Relaxed structures from a DFT study of SiH3(NiPr2) adsorbed on hydroxylated β-Ga2O3(010), with 5.8 terminal OH and 5.8 bridging OH per nm²

They can include metastable forms and reference structures, such as a clean host or a free molecule. Learned potentials proposed many of the starting structures, and made any amorphous part.

A slab (C6Ga48H49NO88Si), relaxed in r2SCAN+rVV10 with the first 64 atoms held:
193
Lattice="11.595 0 0 -2.9132 11.8541 0 0 0 33" pbc="T T F"
H 0.086 2.013 5
H 5.877 2.017 5.003
H 3.481 5.823 5.08
H 9.279 5.826 5.08
H 0.776 6.104 5.14
H 6.575 6.106 5.142
H 3.143 9.469 5.338
H 8.938 9.467 5.337
O 2.661 6.245 5.365
O 8.458 6.245 5.366
O -0.102 5.953 5.536
O 5.697 5.956 5.538
O 2.764 10.25 5.752
O 8.56 10.249 5.751
O -0.211 1.915 5.909
O 5.583 1.913 5.912
H -0.789 7.461 6.334
H 5.008 7.463 6.335
H 4.661 0.448 6.402
H 10.461 0.448 6.402
H -1.98 11.414 6.382
H 3.818 11.414 6.382
H 4.384 3.201 6.571
H 10.173 3.206 6.567
Ga 0.117 4.928 7.009
Ga 5.914 4.929 7.009
Ga 2.827 6.977 6.999
Ga 8.624 6.977 7
O 1.466 0.061 7.066
O 7.263 0.061 7.067
O -1.32 7.886 7.054
O 4.476 7.888 7.054
O 1.3 11.826 7.138
O 7.098 11.827 7.137
O 1.547 3.789 7.156
O 7.344 3.789 7.156
O 4.306 3.982 7.152
O 10.102 3.982 7.155
O 1.374 8.075 7.207
O 7.172 8.075 7.207
Ga 1.709 9.922 7.244
Ga 7.506 9.922 7.244
Ga 1.116 1.959 7.26
Ga 6.912 1.959 7.261
Ga 2.921 4.041 8.534
Ga 8.717 4.042 8.535
Ga 4.236 1.048 8.644
Ga 10.034 1.049 8.644
O 2.686 2.036 8.598
O 8.483 2.036 8.598
O 0.06 5.902 8.586
O 5.857 5.903 8.587
O 2.857 5.961 8.554
O 8.654 5.961 8.554
Ga -0.029 7.827 8.558
Ga 5.768 7.827 8.558
O 0.17 9.835 8.603
O 5.967 9.835 8.604
Ga -1.381 10.825 8.586
Ga 4.416 10.825 8.587
O 2.834 9.941 8.747
O 8.632 9.941 8.747
O 0.025 1.931 8.768
O 5.823 1.93 8.769
O 4.15 3.977 10.048
O 9.947 3.98 10.049
O -1.295 7.879 10.04
O 4.504 7.882 10.038
O 1.541 3.847 10.134
O 7.338 3.848 10.134
Ga -0.035 4.838 10.069
Ga 5.76 4.839 10.071
Ga 2.898 7.004 10.07
Ga 8.693 7.002 10.073
O 1.329 8.013 10.138
O 7.127 8.016 10.14
O 4.276 0.046 10.185
O 10.072 0.05 10.189
Ga 1.328 1.869 10.22
Ga 7.127 1.869 10.222
Ga 1.549 9.99 10.212
Ga 7.347 9.995 10.213
O -1.402 11.813 10.157
O 4.394 11.815 10.158
Ga 2.986 4.041 11.566
Ga 8.779 4.043 11.562
O 0.047 5.9 11.572
O 5.843 5.904 11.571
O 2.813 5.959 11.585
O 8.608 5.96 11.593
Ga -0.13 7.816 11.564
Ga 5.671 7.822 11.563
O 0.089 9.796 11.646
O 5.887 9.805 11.649
Ga 4.353 1.065 11.726
Ga 10.148 1.066 11.735
O 0.172 1.921 11.744
O 5.968 1.925 11.746
O 2.776 2.057 11.654
O 8.571 2.062 11.663
O 2.708 9.934 11.744
O 8.503 9.943 11.747
Ga -1.478 10.811 11.712
Ga 4.316 10.814 11.714
O 4.285 4.008 13.006
O 10.082 4.01 13.006
O -1.418 7.844 13.02
O 4.38 7.855 13.011
Ga 0.081 4.886 13.089
Ga 5.868 4.901 13.096
Ga 2.799 6.959 13.125
Ga 8.591 6.96 13.136
O 4.27 0.021 13.238
O 1.637 3.906 13.171
O 7.424 3.913 13.179
O 1.241 7.943 13.162
O 7.038 7.947 13.159
Ga 1.444 9.95 13.23
Ga 7.237 9.959 13.231
O 10.061 0.034 13.258
Ga 1.416 1.894 13.254
Ga 7.199 1.9 13.267
O -1.436 11.824 13.264
O 4.356 11.831 13.266
Ga 3.202 3.994 14.536
Ga 8.994 3.998 14.516
Ga -0.299 7.844 14.529
Ga 5.488 7.85 14.527
O 0.026 1.97 14.64
O 2.796 2.148 14.615
O 8.577 2.166 14.636
O 0.1 5.945 14.613
O 5.897 5.963 14.619
O 0.037 9.691 14.584
O 5.838 9.695 14.588
O 5.822 1.959 14.672
O 2.86 5.899 14.658
O 8.646 5.896 14.677
O 2.739 9.891 14.747
O 8.533 9.886 14.741
Ga 4.215 1.009 14.8
Ga 10.009 1.032 14.821
Ga -1.41 10.796 14.806
Ga 4.392 10.801 14.807
H -0.004 2.738 15.238
H 5.701 2.772 15.207
H 5.427 5.45 15.329
H -0.38 5.463 15.328
H 3.384 6.414 15.341
H 9.181 6.399 15.359
H 2.199 10.327 15.454
H 8 10.301 15.459
O 4.561 4.061 15.846
O 10.303 4.056 15.88
O -1.346 7.519 16.031
O 4.403 7.552 16.011
O 1.483 11.793 16.247
O 10.243 0.009 16.293
H 1.644 3.817 16.307
H 3.947 8.341 16.321
H -1.741 8.303 16.422
O -1.27 11.528 16.448
O 4.567 11.542 16.438
H 0.598 11.634 16.623
H 0.8 0.054 16.727
H 6.69 0.177 16.694
H 6.452 11.701 16.683
H 9.997 4.038 16.791
H 4.223 4.093 16.764
H 1.774 5.973 17.412
H 2.911 2.072 17.551
Si 1.687 4.513 17.628
H 5.349 2.497 17.812
H 0.396 4.197 18.305
H 4.311 6.395 18.297
N 3.116 3.943 18.42
C 3.285 2.467 18.505
H 5.547 5.163 18.526
H 4.84 0.985 18.557
C 4.754 2.069 18.621
C 4.739 5.702 19.025
H 1.402 2.088 19.527
C 3.687 4.731 19.544
H 2.554 0.751 19.598
C 2.46 1.838 19.626
H 5.186 2.384 19.573
H 2.124 6.23 19.797
H 5.17 6.285 19.842
H 4.177 4.015 20.207
C 2.622 5.447 20.374
H 2.804 2.18 20.606
H 1.866 4.747 20.734
H 3.08 5.929 21.24

A slab (C6Ga48H49NO88Si), relaxed in r2SCAN+rVV10 with the first 64 atoms held:
193
Lattice="11.595 0 0 -2.9132 11.8541 0 0 0 33" pbc="T T F"
H 0.086 2.013 5
H 5.877 2.017 5.003
H 3.481 5.823 5.08
H 9.279 5.826 5.08
H 0.776 6.104 5.14
H 6.575 6.106 5.142
H 3.143 9.469 5.338
H 8.938 9.467 5.337
O 2.661 6.245 5.365
O 8.458 6.245 5.366
O -0.102 5.953 5.536
O 5.697 5.956 5.538
O 2.764 10.25 5.752
O 8.56 10.249 5.751
O -0.211 1.915 5.909
O 5.583 1.913 5.912
H -0.789 7.461 6.334
H 5.008 7.463 6.335
H 4.661 0.448 6.402
H 10.461 0.448 6.402
H -1.98 11.414 6.382
H 3.818 11.414 6.382
H 4.384 3.201 6.571
H 10.173 3.206 6.567
Ga 0.117 4.928 7.009
Ga 5.914 4.929 7.009
Ga 2.827 6.977 6.999
Ga 8.624 6.977 7
O 1.466 0.061 7.066
O 7.263 0.061 7.067
O -1.32 7.886 7.054
O 4.476 7.888 7.054
O 1.3 11.826 7.138
O 7.098 11.827 7.137
O 1.547 3.789 7.156
O 7.344 3.789 7.156
O 4.306 3.982 7.152
O 10.102 3.982 7.155
O 1.374 8.075 7.207
O 7.172 8.075 7.207
Ga 1.709 9.922 7.244
Ga 7.506 9.922 7.244
Ga 1.116 1.959 7.26
Ga 6.912 1.959 7.261
Ga 2.921 4.041 8.534
Ga 8.717 4.042 8.535
Ga 4.236 1.048 8.644
Ga 10.034 1.049 8.644
O 2.686 2.036 8.598
O 8.483 2.036 8.598
O 0.06 5.902 8.586
O 5.857 5.903 8.587
O 2.857 5.961 8.554
O 8.654 5.961 8.554
Ga -0.029 7.827 8.558
Ga 5.768 7.827 8.558
O 0.17 9.835 8.603
O 5.967 9.835 8.604
Ga -1.381 10.825 8.586
Ga 4.416 10.825 8.587
O 2.834 9.941 8.747
O 8.632 9.941 8.747
O 0.025 1.931 8.768
O 5.823 1.93 8.769
O 4.151 3.977 10.046
O -1.294 7.881 10.039
O 4.504 7.881 10.038
O 1.54 3.846 10.131
O 7.34 3.849 10.136
O 9.945 3.981 10.052
Ga -0.037 4.838 10.068
Ga 5.763 4.837 10.069
Ga 2.897 7.004 10.069
Ga 8.695 7.002 10.073
O 1.33 8.015 10.139
O 7.127 8.013 10.138
O 4.276 0.05 10.188
O 10.073 0.048 10.188
Ga 1.328 1.868 10.22
Ga 7.128 1.87 10.221
Ga 1.549 9.994 10.213
Ga 7.348 9.992 10.212
O -1.403 11.813 10.157
O 4.397 11.814 10.158
Ga 2.982 4.04 11.557
Ga 8.783 4.045 11.574
O 0.045 5.902 11.569
O 5.844 5.901 11.571
O 2.811 5.956 11.583
O 8.611 5.964 11.595
Ga -0.126 7.821 11.562
Ga 5.672 7.818 11.561
O 0.093 9.803 11.645
O 5.889 9.798 11.649
Ga 4.355 1.068 11.731
Ga 10.148 1.062 11.733
O 0.169 1.922 11.742
O 5.972 1.925 11.745
O 2.775 2.059 11.658
O 8.573 2.06 11.659
O 2.709 9.945 11.746
O 8.506 9.933 11.744
Ga -1.478 10.81 11.712
Ga 4.322 10.814 11.714
O 4.287 4.011 13.002
O 10.068 4.013 13.023
O 4.378 7.846 13.008
O -1.409 7.858 13.019
Ga 0.066 4.887 13.086
Ga 5.875 4.896 13.093
Ga 2.795 6.953 13.124
Ga 8.604 6.966 13.136
O 10.066 0.019 13.248
O 1.626 3.904 13.165
O 7.428 3.914 13.182
O 7.038 7.94 13.165
O 1.251 7.954 13.156
Ga 1.448 9.964 13.23
Ga 7.241 9.95 13.23
O 4.27 0.036 13.253
Ga 1.404 1.892 13.259
Ga 7.215 1.897 13.258
O -1.437 11.824 13.263
O 4.362 11.828 13.266
Ga 3.187 3.995 14.505
Ga -0.279 7.854 14.521
Ga 5.481 7.852 14.524
O 0.03 1.955 14.65
O 5.824 1.972 14.648
O 8.597 2.147 14.619
O 2.78 2.163 14.633
Ga 8.979 3.995 14.558
O 0.118 5.961 14.595
O 5.89 5.958 14.624
O 0.05 9.703 14.58
O 5.835 9.693 14.589
O 2.844 5.886 14.658
O 8.676 5.91 14.678
O 8.54 9.876 14.737
Ga 4.213 1.031 14.816
Ga 10.02 1.01 14.814
O 2.742 9.9 14.756
Ga -1.406 10.794 14.805
Ga 4.397 10.81 14.815
H -0.074 2.764 15.192
H 5.765 2.765 15.21
H -0.332 5.46 15.318
H 5.411 5.467 15.333
H 3.375 6.4 15.34
H 9.218 6.402 15.358
H 2.203 10.336 15.462
H 8.007 10.281 15.462
O 10.396 4.048 15.825
O 4.492 4.07 15.872
O -1.296 7.538 16.041
O 4.358 7.551 15.986
H 7.425 4.039 16.175
H 3.847 8.329 16.231
O 4.43 0.003 16.285
O 7.32 11.836 16.285
H -1.689 8.324 16.432
O -1.247 11.509 16.448
O 4.553 11.546 16.45
H 7.721 7.499 16.572
H 0.847 0.084 16.725
H 6.636 0.095 16.732
H 0.638 11.693 16.673
H 6.444 11.694 16.686
H 4.204 3.893 16.771
H 10.157 4.03 16.756
H 5.989 6.012 17.36
H 6.47 8.462 17.387
C 7.249 7.711 17.533
Si 7.468 3.886 17.671
H 8.609 2.999 18.004
H 6.195 3.186 18.008
H -1.33 6.117 18.081
C 6.652 6.435 18.125
H 8.007 8.142 18.192
N 7.681 5.412 18.395
H 10.331 4.491 18.816
C 10.092 5.545 18.995
H 4.973 7.415 19.052
C 5.778 6.736 19.34
C 8.649 5.693 19.47
H 5.336 5.821 19.737
H 8.504 6.743 19.74
H -0.811 5.896 19.763
H 6.35 7.215 20.138
H 8.543 3.787 20.494
C 8.391 4.847 20.715
H 7.37 4.975 21.075
H 9.079 5.116 21.52

A slab (C6Ga48H49NO88Si), relaxed in r2SCAN+rVV10 with the first 64 atoms held:
193
Lattice="11.595 0 0 -2.9132 11.8541 0 0 0 33" pbc="T T F"
H 0.086 2.013 5
H 5.877 2.017 5.003
H 3.481 5.823 5.08
H 9.279 5.826 5.08
H 0.776 6.104 5.14
H 6.575 6.106 5.142
H 3.143 9.469 5.338
H 8.938 9.467 5.337
O 2.661 6.245 5.365
O 8.458 6.245 5.366
O -0.102 5.953 5.536
O 5.697 5.956 5.538
O 2.764 10.25 5.752
O 8.56 10.249 5.751
O -0.211 1.915 5.909
O 5.583 1.913 5.912
H -0.789 7.461 6.334
H 5.008 7.463 6.335
H 4.661 0.448 6.402
H 10.461 0.448 6.402
H -1.98 11.414 6.382
H 3.818 11.414 6.382
H 4.384 3.201 6.571
H 10.173 3.206 6.567
Ga 0.117 4.928 7.009
Ga 5.914 4.929 7.009
Ga 2.827 6.977 6.999
Ga 8.624 6.977 7
O 1.466 0.061 7.066
O 7.263 0.061 7.067
O -1.32 7.886 7.054
O 4.476 7.888 7.054
O 1.3 11.826 7.138
O 7.098 11.827 7.137
O 1.547 3.789 7.156
O 7.344 3.789 7.156
O 4.306 3.982 7.152
O 10.102 3.982 7.155
O 1.374 8.075 7.207
O 7.172 8.075 7.207
Ga 1.709 9.922 7.244
Ga 7.506 9.922 7.244
Ga 1.116 1.959 7.26
Ga 6.912 1.959 7.261
Ga 2.921 4.041 8.534
Ga 8.717 4.042 8.535
Ga 4.236 1.048 8.644
Ga 10.034 1.049 8.644
O 2.686 2.036 8.598
O 8.483 2.036 8.598
O 0.06 5.902 8.586
O 5.857 5.903 8.587
O 2.857 5.961 8.554
O 8.654 5.961 8.554
Ga -0.029 7.827 8.558
Ga 5.768 7.827 8.558
O 0.17 9.835 8.603
O 5.967 9.835 8.604
Ga -1.381 10.825 8.586
Ga 4.416 10.825 8.587
O 2.834 9.941 8.747
O 8.632 9.941 8.747
O 0.025 1.931 8.768
O 5.823 1.93 8.769
O 4.15 3.977 10.048
O 9.947 3.98 10.049
O -1.294 7.878 10.04
O 4.505 7.882 10.038
O 1.542 3.846 10.134
O 7.338 3.848 10.134
Ga -0.034 4.838 10.069
Ga 5.761 4.839 10.07
Ga 2.898 7.004 10.07
Ga 8.694 7.002 10.073
O 1.329 8.013 10.138
O 7.128 8.016 10.139
O 4.277 0.046 10.186
O 10.072 0.05 10.19
Ga 1.329 1.869 10.22
Ga 7.127 1.87 10.222
Ga 1.549 9.99 10.212
Ga 7.347 9.995 10.213
O -1.401 11.813 10.157
O 4.395 11.815 10.158
Ga 2.987 4.041 11.566
Ga 8.781 4.043 11.563
O 0.048 5.9 11.571
O 5.844 5.904 11.57
O 2.814 5.959 11.585
O 8.609 5.96 11.593
Ga -0.129 7.816 11.564
Ga 5.672 7.822 11.562
O 0.09 9.796 11.646
O 5.889 9.805 11.648
Ga 4.354 1.065 11.726
Ga 10.15 1.066 11.735
O 0.173 1.921 11.744
O 5.97 1.925 11.746
O 2.777 2.057 11.655
O 8.572 2.062 11.663
O 2.709 9.934 11.744
O 8.504 9.943 11.747
Ga -1.476 10.812 11.712
Ga 4.317 10.814 11.714
O 4.287 4.007 13.006
O 10.084 4.011 13.006
O -1.416 7.843 13.021
O 4.381 7.855 13.011
Ga 0.084 4.886 13.089
Ga 5.87 4.9 13.095
Ga 2.801 6.959 13.125
Ga 8.593 6.96 13.136
O 4.272 0.021 13.238
O 1.639 3.906 13.171
O 7.426 3.913 13.178
O 1.243 7.942 13.162
O 7.04 7.947 13.159
Ga 1.445 9.95 13.23
Ga 7.238 9.959 13.23
O 10.063 0.034 13.258
Ga 1.418 1.894 13.255
Ga 7.201 1.9 13.266
O -1.434 11.824 13.265
O 4.358 11.831 13.265
Ga 3.206 3.993 14.537
Ga 8.997 3.998 14.517
Ga -0.297 7.844 14.529
Ga 5.49 7.85 14.526
O 0.028 1.971 14.641
O 2.798 2.149 14.617
O 8.579 2.166 14.637
O 0.103 5.945 14.614
O 5.9 5.963 14.617
O 0.039 9.691 14.583
O 5.84 9.695 14.588
O 5.824 1.957 14.672
O 2.864 5.897 14.658
O 8.649 5.895 14.678
O 2.741 9.891 14.746
O 8.535 9.885 14.74
Ga 4.218 1.009 14.801
Ga 10.012 1.032 14.821
Ga -1.408 10.795 14.806
Ga 4.394 10.801 14.807
H -0.003 2.739 15.238
H 5.703 2.771 15.206
H 5.432 5.45 15.328
H -0.376 5.461 15.329
H 3.387 6.413 15.341
H 9.184 6.399 15.359
H 2.201 10.326 15.454
H 8.002 10.3 15.459
O 4.567 4.059 15.843
O 10.308 4.056 15.88
O -1.344 7.518 16.03
O 4.406 7.552 16.011
O 1.483 11.791 16.247
O 10.245 0.009 16.292
H 1.655 3.82 16.322
H 3.949 8.34 16.32
H -1.741 8.302 16.42
O -1.269 11.525 16.449
O 4.57 11.54 16.439
H 0.598 11.633 16.623
H 0.8 0.051 16.727
H 6.693 0.175 16.696
H 6.455 11.699 16.683
H 10.004 4.043 16.791
H 4.233 4.087 16.763
H 1.813 5.981 17.413
H 2.911 2.068 17.573
Si 1.713 4.523 17.638
H 5.354 2.472 17.798
H 0.424 4.223 18.325
H 4.375 6.378 18.269
N 3.143 3.945 18.424
C 3.3 2.469 18.519
H 5.594 5.128 18.501
H 4.843 0.973 18.567
C 4.767 2.059 18.62
C 4.798 5.685 19
C 3.734 4.736 19.536
H 2.566 0.768 19.633
H 1.427 2.116 19.569
H 5.214 2.381 19.562
C 2.484 1.857 19.655
H 2.197 6.261 19.788
H 5.243 6.269 19.809
H 4.218 4.018 20.202
C 2.688 5.475 20.368
H 2.844 2.201 20.628
H 1.924 4.79 20.741
H 3.161 5.957 21.225

A slab (C6Ga48H49NO88Si), relaxed in r2SCAN+rVV10 with the first 64 atoms held:
193
Lattice="11.595 0 0 -2.9132 11.8541 0 0 0 33" pbc="T T F"
H 0.086 2.013 5
H 5.877 2.017 5.003
H 3.481 5.823 5.08
H 9.279 5.826 5.08
H 0.776 6.104 5.14
H 6.575 6.106 5.142
H 3.143 9.469 5.338
H 8.938 9.467 5.337
O 2.661 6.245 5.365
O 8.458 6.245 5.366
O -0.102 5.953 5.536
O 5.697 5.956 5.538
O 2.764 10.25 5.752
O 8.56 10.249 5.751
O -0.211 1.915 5.909
O 5.583 1.913 5.912
H -0.789 7.461 6.334
H 5.008 7.463 6.335
H 4.661 0.448 6.402
H 10.461 0.448 6.402
H -1.98 11.414 6.382
H 3.818 11.414 6.382
H 4.384 3.201 6.571
H 10.173 3.206 6.567
Ga 0.117 4.928 7.009
Ga 5.914 4.929 7.009
Ga 2.827 6.977 6.999
Ga 8.624 6.977 7
O 1.466 0.061 7.066
O 7.263 0.061 7.067
O -1.32 7.886 7.054
O 4.476 7.888 7.054
O 1.3 11.826 7.138
O 7.098 11.827 7.137
O 1.547 3.789 7.156
O 7.344 3.789 7.156
O 4.306 3.982 7.152
O 10.102 3.982 7.155
O 1.374 8.075 7.207
O 7.172 8.075 7.207
Ga 1.709 9.922 7.244
Ga 7.506 9.922 7.244
Ga 1.116 1.959 7.26
Ga 6.912 1.959 7.261
Ga 2.921 4.041 8.534
Ga 8.717 4.042 8.535
Ga 4.236 1.048 8.644
Ga 10.034 1.049 8.644
O 2.686 2.036 8.598
O 8.483 2.036 8.598
O 0.06 5.902 8.586
O 5.857 5.903 8.587
O 2.857 5.961 8.554
O 8.654 5.961 8.554
Ga -0.029 7.827 8.558
Ga 5.768 7.827 8.558
O 0.17 9.835 8.603
O 5.967 9.835 8.604
Ga -1.381 10.825 8.586
Ga 4.416 10.825 8.587
O 2.834 9.941 8.747
O 8.632 9.941 8.747
O 0.025 1.931 8.768
O 5.823 1.93 8.769
O 9.948 3.977 10.047
O -1.293 7.881 10.038
O 4.504 7.881 10.039
O 1.542 3.848 10.136
O 7.337 3.846 10.132
O 4.148 3.98 10.052
Ga -0.035 4.837 10.069
Ga 5.761 4.838 10.069
Ga 2.897 7.001 10.073
Ga 8.694 7.004 10.07
O 1.33 8.013 10.138
O 7.128 8.015 10.139
O 4.275 0.047 10.188
O 10.073 0.05 10.188
Ga 1.33 1.87 10.221
Ga 7.126 1.867 10.221
Ga 1.55 9.992 10.212
Ga 7.347 9.994 10.213
O -1.401 11.814 10.158
O 4.394 11.813 10.158
Ga 2.985 4.045 11.573
Ga 8.779 4.04 11.558
O 0.046 5.901 11.571
O 5.842 5.902 11.57
O 2.813 5.964 11.595
O 8.608 5.956 11.584
Ga -0.126 7.817 11.561
Ga 5.671 7.821 11.563
O 0.091 9.798 11.649
O 5.89 9.803 11.645
Ga 4.351 1.062 11.733
Ga 10.152 1.067 11.731
O 0.174 1.924 11.745
O 5.966 1.922 11.743
O 2.775 2.06 11.659
O 8.572 2.059 11.659
O 2.709 9.932 11.744
O 8.506 9.945 11.746
Ga -1.475 10.814 11.714
Ga 4.319 10.809 11.713
O 4.27 4.013 13.023
O 10.084 4.011 13.002
O -1.42 7.846 13.008
O 4.388 7.857 13.021
Ga 0.077 4.895 13.092
Ga 5.863 4.887 13.087
Ga 2.806 6.965 13.137
Ga 8.592 6.954 13.125
O 4.269 0.019 13.248
O 1.63 3.913 13.182
O 7.423 3.904 13.166
O 1.24 7.94 13.165
O 7.048 7.954 13.157
Ga 1.443 9.95 13.231
Ga 7.245 9.963 13.231
O 10.066 0.035 13.253
Ga 1.417 1.896 13.258
Ga 7.202 1.892 13.259
O -1.436 11.827 13.266
O 4.36 11.823 13.264
Ga 8.984 3.995 14.505
Ga -0.316 7.852 14.524
Ga 5.517 7.853 14.523
O 0.027 1.97 14.648
O 2.8 2.146 14.617
O 8.577 2.162 14.633
Ga 3.18 3.995 14.557
O 0.092 5.957 14.623
O 5.914 5.961 14.596
O 0.038 9.692 14.59
O 5.847 9.702 14.582
O 5.828 1.955 14.651
O 2.876 5.91 14.679
O 8.641 5.886 14.659
O 2.742 9.876 14.738
Ga 4.222 1.01 14.814
Ga 10.01 1.03 14.815
O 8.539 9.9 14.756
Ga -1.401 10.81 14.815
Ga 4.391 10.793 14.806
H -0.035 2.765 15.209
H 5.723 2.764 15.192
H -0.387 5.467 15.333
H 5.463 5.459 15.319
H 9.172 6.399 15.341
H 3.418 6.402 15.36
H 2.209 10.281 15.463
H 8.001 10.336 15.462
O 4.598 4.049 15.825
O 10.289 4.069 15.873
O -1.435 7.548 15.989
O 4.499 7.535 16.043
H 1.627 4.021 16.162
H -1.941 8.328 16.242
O 10.228 0.002 16.286
O 1.521 11.836 16.286
H 4.109 8.321 16.438
O -1.246 11.547 16.449
O 4.551 11.509 16.449
H 1.929 7.475 16.631
H 0.835 0.094 16.732
H 6.645 0.085 16.726
H 0.645 11.695 16.686
H 6.436 11.692 16.674
H 9.999 3.887 16.771
H 4.359 4.032 16.756
H 0.192 5.96 17.358
H 0.652 8.409 17.438
C 1.436 7.664 17.586
Si 1.674 3.835 17.654
H 2.823 2.953 17.968
H 0.41 3.112 17.976
H 4.455 6.073 18.11
C 0.841 6.372 18.141
H 2.176 8.09 18.269
N 1.874 5.352 18.403
H 4.525 4.438 18.822
C 4.28 5.488 19.015
H -0.859 7.316 19.068
C -0.052 6.638 19.35
C 2.835 5.625 19.485
H -0.492 5.71 19.721
H 4.969 5.831 19.791
H 2.684 6.671 19.765
H 0.505 7.103 20.167
H 2.727 3.708 20.491
C 2.574 4.767 20.721
H 1.552 4.894 21.079
H 3.259 5.031 21.53

A slab (C6Ga48H49NO88Si), relaxed in r2SCAN+rVV10 with the first 64 atoms held:
193
Lattice="11.595 0 0 -2.9132 11.8541 0 0 0 33" pbc="T T F"
H 0.086 2.013 5
H 5.877 2.017 5.003
H 3.481 5.823 5.08
H 9.279 5.826 5.08
H 0.776 6.104 5.14
H 6.575 6.106 5.142
H 3.143 9.469 5.338
H 8.938 9.467 5.337
O 2.661 6.245 5.365
O 8.458 6.245 5.366
O -0.102 5.953 5.536
O 5.697 5.956 5.538
O 2.764 10.25 5.752
O 8.56 10.249 5.751
O -0.211 1.915 5.909
O 5.583 1.913 5.912
H -0.789 7.461 6.334
H 5.008 7.463 6.335
H 4.661 0.448 6.402
H 10.461 0.448 6.402
H -1.98 11.414 6.382
H 3.818 11.414 6.382
H 4.384 3.201 6.571
H 10.173 3.206 6.567
Ga 0.117 4.928 7.009
Ga 5.914 4.929 7.009
Ga 2.827 6.977 6.999
Ga 8.624 6.977 7
O 1.466 0.061 7.066
O 7.263 0.061 7.067
O -1.32 7.886 7.054
O 4.476 7.888 7.054
O 1.3 11.826 7.138
O 7.098 11.827 7.137
O 1.547 3.789 7.156
O 7.344 3.789 7.156
O 4.306 3.982 7.152
O 10.102 3.982 7.155
O 1.374 8.075 7.207
O 7.172 8.075 7.207
Ga 1.709 9.922 7.244
Ga 7.506 9.922 7.244
Ga 1.116 1.959 7.26
Ga 6.912 1.959 7.261
Ga 2.921 4.041 8.534
Ga 8.717 4.042 8.535
Ga 4.236 1.048 8.644
Ga 10.034 1.049 8.644
O 2.686 2.036 8.598
O 8.483 2.036 8.598
O 0.06 5.902 8.586
O 5.857 5.903 8.587
O 2.857 5.961 8.554
O 8.654 5.961 8.554
Ga -0.029 7.827 8.558
Ga 5.768 7.827 8.558
O 0.17 9.835 8.603
O 5.967 9.835 8.604
Ga -1.381 10.825 8.586
Ga 4.416 10.825 8.587
O 2.834 9.941 8.747
O 8.632 9.941 8.747
O 0.025 1.931 8.768
O 5.823 1.93 8.769
O -1.3 7.891 10.05
O 4.498 7.885 10.049
O 4.157 3.98 10.059
O 9.952 3.971 10.06
Ga -0.034 4.843 10.075
Ga 5.769 4.845 10.077
Ga 2.891 7.001 10.072
Ga 8.691 7.001 10.071
O 4.27 0.044 10.197
O 10.074 0.039 10.192
Ga 1.325 1.881 10.212
Ga 7.12 1.873 10.216
O 7.344 3.844 10.156
O 1.546 3.851 10.152
O 1.322 8.017 10.153
O 7.12 8.012 10.161
Ga 1.553 9.99 10.194
Ga 7.349 9.983 10.204
O -1.404 11.825 10.155
O 4.4 11.818 10.165
Ga 8.797 4.033 11.571
Ga 2.997 4.051 11.566
O 0.028 5.905 11.593
O 5.852 5.904 11.597
O 2.818 5.967 11.609
O 8.626 5.955 11.602
Ga -0.137 7.819 11.563
Ga 5.652 7.816 11.566
Ga 10.155 1.05 11.729
Ga 4.351 1.055 11.739
O 8.576 2.047 11.7
O 2.775 2.063 11.691
O 0.087 9.809 11.688
O 5.887 9.797 11.693
O 2.712 9.941 11.741
Ga -1.494 10.814 11.689
Ga 4.322 10.821 11.714
O 0.169 1.927 11.762
O 5.971 1.91 11.765
O 8.499 9.929 11.757
O 4.276 4.007 13.046
O 10.086 3.988 13.057
Ga 0.064 4.912 13.121
Ga 5.871 4.89 13.116
Ga 2.806 6.971 13.148
Ga 8.604 6.953 13.132
O 4.403 7.849 13.061
O -1.412 7.873 13.067
Ga 1.42 1.926 13.24
O 1.618 3.925 13.212
O 7.432 3.901 13.208
O 1.228 7.939 13.177
O 7.056 7.955 13.24
Ga 1.45 9.945 13.193
Ga 7.226 9.936 13.233
O 4.292 0.023 13.303
O 10.106 0.007 13.275
Ga 7.217 1.906 13.258
O -1.438 11.837 13.261
O 4.364 11.825 13.306
Ga 3.165 4.022 14.544
Ga 8.968 3.99 14.548
Ga -0.268 7.845 14.543
Ga 5.513 7.829 14.57
O 5.87 1.982 14.717
O 8.571 2.14 14.71
O 2.754 2.168 14.67
O 2.838 5.923 14.717
O 5.895 5.932 14.67
O 8.629 5.885 14.69
O 0.075 5.958 14.692
O 0.147 9.706 14.728
O 2.807 9.739 14.667
O 5.868 9.705 14.7
Ga -1.343 10.753 14.718
Ga 10.024 1.045 14.786
Ga 4.243 1.108 14.789
O 0.088 1.929 14.794
O 8.604 9.891 14.79
Ga 4.387 10.771 14.8
H -0.069 2.786 15.246
H 5.766 2.803 15.24
H 8.78 9.03 15.234
H 5.426 5.438 15.386
H -0.4 5.451 15.395
H 3.406 6.393 15.389
H 9.104 6.387 15.395
H 2.235 9.83 15.444
O 4.499 4.042 15.911
O 10.306 4.053 15.925
O -1.61 7.805 15.922
H 7.534 10.961 15.921
H 1.21 0.831 16.085
O 4.46 7.566 16.113
H 3.851 8.306 16.225
O -1.304 11.82 16.327
O 7.21 11.814 16.268
H 2.63 0.124 16.534
O 4.04 0.402 16.489
O 3.976 11.386 16.497
H 1.84 11.655 16.738
H 4.181 3.897 16.807
H 9.983 3.923 16.823
H -1.285 7.975 16.812
H 5.433 9.573 17.315
H 6.591 11.497 17.597
H 7.876 1.669 17.673
H 7.918 9.577 17.703
Si 7.374 0.285 17.809
H 7.093 8.045 17.979
C 5.836 9.729 18.316
C 7.203 9.065 18.351
N 5.948 11.237 18.435
H 11.343 0.457 18.661
H 10.173 1.763 18.833
H 6.33 0.211 18.853
H 4.753 8.077 19.105
C 10.604 0.893 19.333
C 4.876 9.137 19.328
H 3.89 9.604 19.274
H 7.622 9.009 19.359
C 6.608 11.741 19.697
H 11.106 1.235 20.239
H 7.083 10.869 20.15
H 8.071 1.381 20.324
H 5.253 9.232 20.349
C 8.526 0.46 20.696
H 4.818 11.609 20.936
H 9.054 0.707 21.618
